Computed values

formula	case	method	interatomic distance d_Si–N from the defect Si, averaged over 4 adjacent N atoms [angstrom]	net spin magnetic moment [Bohr magnetons]
wurtzite AlN	Si_{Al}–Mg_{Al} complex, charge state +1, C1 symmetry	r2SCAN	1.772	1